Computed values

## Hg$_{2}$(HF$_{2}$)F·2H$_{2}$O [Cmmm]
r2SCAN+D4 results
density: 4.72 g/cm³